crystal  space group  system  theory  remark  result
Ba2BiLiSe  P63/mmc  -  HSE06  -  calculated VBM–CBM gap 1.25 eV
Mg4ZnSe5  R3m  -  the study of doping limits (r²SCAN+rVV10, against HSE06's band edges)  -  CBM energy minus n-type Fermi-level pinning energy -0.16 eV
RbScTe2  P63/mmc  -  r²SCAN+rVV10  -  modulus of elasticity in shear 20 GPa; Young's modulus (Y) 51 GPa
Cs4Se3Zn  P21/m  -  r²SCAN+rVV10  -  bulk elastic modulus 15 GPa
Y4Sb3O  P4/nmm  (110) surface  r²SCAN  -  work function φ 3.18 eV
GaZr4P2Se4  P2/m  -  r²SCAN  -  volumetric mass density 5.44 g cm⁻³; energy relative to competing phases 38 meV per atom; E_coh 5.27 eV/atom; DOS at EF 0.38 per eV per atom
Ti3SnC  Pm-3m  -  r²SCAN  -  site magnetic moment (max.) 0.42 Bohr magnetons; saturation magnetization 0.00 T; absolute value of the spin polarization at EF 0.00 %; energy advantage of parallel spin alignment over the best alternative arrangement -14 meV per magnetic atom
Al3C3Nd  P63/mmc  -  r²SCANh  -  heat of formation -0.32 eV/atom
Cd8GaP15  P1  -  r²SCANh  -  magnetic moment per atom 0.00 μ_B/atom
Ac2O7Th2  Fd-3m  -  r²SCAN+rVV10  -  heat of formation -3.92 eV/atom
CoGe2RhSc2  P21/m  -  r²SCAN  the magnetic order is undecided  site magnetic moment (max.) 0.78 Bohr magnetons; saturation magnetization 0.00 T; absolute value of the spin polarization at EF 0.00 %; energy advantage of parallel spin alignment over the best alternative arrangement -1 meV per magnetic atom
AsBC39Si39  Cm  -  r²SCAN  -  volumetric mass density 3.28 g cm⁻³; E_coh 6.35 eV/atom